When Cr₂BiBr₂I (space group Pmm2) is calculated with LDA, the mean atomic volume is 25.8 Å3/atom.

We ran LDA on magnesium germanium nitride (space group P3m1) and found that its heat of formation is -0.66 eV/atom.

We ran PBE on GaAl₃As₄ (space group Pm) (shear strain of +1.5% between the [001] and [100] directions) and found that its directional harmonic mean hole mass ⟨1/mh*⟩⁻¹ is 0.209 m_e, its E_strain is 0.527 meV atom⁻¹ and its τ is 0.478 GPa.

Experiment gives GaF3 (R-3c) a refractive index of 1.438 (at 589 nm). When rhombohedral gallium fluoride is calculated with PBE, the lowest zone-center optical phonon frequency (negative if imaginary) is 115.2 cm^-1, the average high-frequency dielectric constant is 2.326, the n∞ (orientational average) is 1.525 and the extraordinary minus ordinary refractive index is 0.009.

We ran SevenNet-0+D3(BJ) (machine-learned potential) on GaYN₂ (space group P3m1) (remark: doubtful: it relaxed to a cell whose proportions differ from the given one's by over 8%) and found that its heat of formation is -0.94 eV/atom.

As measured, MnTe (hexagonal, P63/mmc) has a density of 6.2 g/cm³. When manganese telluride (space group Fm-3m) is calculated with LDA, the ρ is 7.385 g/cm3, the mean nearest-neighbour distance is 2.738 angstrom, the a-axis lattice constant is 5.476 angstrom and the mean distance d_avg of the 6 nearest atoms from the Te site is 2.738 angstrom.

Measurements on unstrained BiFeO3 (perovskite, R3c) find an ordered moment of 3.7 μB (for Fe, neutron diffraction). We ran WC on BiFeO3 (space group R3c) (+1% biaxial strain in the (0001) plane) (remark: not the ground state) and found that its electronic density of states near the Fermi level (within about 0.2 eV) is 0.612 states/eV per atom, its spin polarisation near the Fermi level is -62.93 % and its largest local magnetic moment (spin contribution) is 2.794 μ_B.

When BiPd (space group Cmc2₁) (under biaxial strain of +1% in the (001) plane) is calculated with PBE, the electronic density of states near the Fermi level (within about 0.4 eV) is 0.473 states/eV per atom and the average in-plane stress (tensile positive) is 0.980 GPa.